DFT results

We ran HSE06 hybrid DFT on substitutional B on the Hf site (B(Hf)) in m-HfO2 (net spin moment: 1 μB for charge 0, 0 μB for charge -1) (remark: it has rearranged away from the named sites; from an extrapolated curve; such values missed their lab check) and found that its lattice relaxation energy in charge state 0, starting from the relaxed structure of charge state -1 is 1.14 eV and its Huang–Rhys factor in charge state 0, starting from the geometry of charge state -1 is 34.
When a B interstitial defect (B(i)) in 4H-SiC (space group P63mc, #186) (μ_tot(q = +3) = 0 μB, μ_tot(q = +2) = 1 μB, q = +2 in a metastable atomic configuration) is calculated with DD-r2SCAN (remark: such values missed their lab check), the lattice relaxation energy in charge state +3, starting from the relaxed structure of charge state +2 is 0.96 eV.
When interstitial N in beta-Si3N4 (space group P63/m) (net spin 1 μB at charge 0 and 0 μB at charge -1, in a metastable form at charge 0) is calculated with r2SCAN meta-GGA (remark: from an extrapolated curve; such values missed their lab check), the lattice relaxation energy in charge state 0, starting from the relaxed structure of charge state -1 is 1.28 eV and the Huang–Rhys factor in charge state 0, starting from the geometry of charge state -1 is 26.
We ran HISS on As on Si's site next to a vacancy of Si in diamond cubic Si (space group Fd-3m) (net spin 1 μB at charge 0 and 0 μB at charge -1) (remark: the spin is unsure; such values missed their lab check) and found that its lattice relaxation energy in charge state 0, starting from the relaxed structure of charge state -1 is 0.43 eV, its Huang–Rhys factor in charge state 0, starting from the geometry of charge state -1 is 23, its effective harmonic phonon energy of the q = 0 potential energy curve in the 0/-1 configuration coordinate diagram is 18 meV, its lattice relaxation energy in charge state -1, starting from the relaxed structure of charge state 0 is 0.25 eV, its Huang–Rhys factor in charge state -1, starting from the geometry of charge state 0 is 17 and its effective harmonic phonon energy of the q = -1 potential energy curve in the 0/-1 configuration coordinate diagram is 15 meV.